Simulation summary

Mo2O12Y5 [C2, monoclinic] was studied in spin-polarised G0W0@HSE06, where its energy of the lowest unoccupied d state relative to the CBM (G0W0 on HSE06) equals 0.00 eV.
Ga2SbP [I-42d] was studied in AFQMC on cohesion (with the RPA's size correction), where its AFQMC atomization energy per atom equals 3.40 eV atom⁻¹ and its correlation fraction of the cohesive energy (E_coh^corr/E_coh) equals 50.6 %.